Computed values

Formula; System; Method; Remark; Result
amorphous Ga2O3; O atom (bonded to 3 Ga at 1.83 to 1.99 Å) (the highest in coupling of 3 such), defect-free, quenched sample 2; r2SCAN; "such values missed their lab check; a learned potential made the glass"; "¹⁷O QCC (C_Q) 6.96 MHz; EFG asymmetry parameter η 0.31"
InGaZnO4 in the amorphous state; "O atom (bonded to 2 Ga and 1 Zn; 1.69 Å from the defect) at interstitial H (charge -1; as a hydroxyl; nearest metals Zn at 2.4 Å, Zn at 2.4 Å, Zn at 2.5 Å, In at 2.7 Å and Ga at 2.8 Å)"; LAK on r2SCAN geometries; "such values missed their lab check; a learned potential made the glass; metals trap two of the electrons, and in HSE06 such forms are almost never as stable as charge +1; includes a lasting rearrangement of the glass; the sign means little, as η is near 1"; ¹⁷O QCC (C_Q) -3.57 MHz
amorphous In-Ga-Zn oxide (In:Ga:Zn = 1:2:1); "O atom (bonded to 2 In and 1 Ga; 3.44 Å from the defect) at interstitial H (charge -1; as H on metal; nearest metals In at 1.8 Å, In at 2.6 Å, In at 3.2 Å, In at 3.4 Å and Ga at 3.4 Å)"; r2SCAN; "such values missed their lab check; a learned potential made the glass; usually not the lowest form at this charge"; "¹⁷O QCC (C_Q) 4.22 MHz; EFG asymmetry parameter η 0.85"
amorphous In-Ga oxide (In:Ga = 3:1); O atom (bonded to 4 In at 2.08 to 2.60 Å), defect-free, quenched sample 3; r2SCAN with semicore states; "such values missed their lab check; a learned potential made the glass"; ¹⁷O QCC (C_Q) 2.83 MHz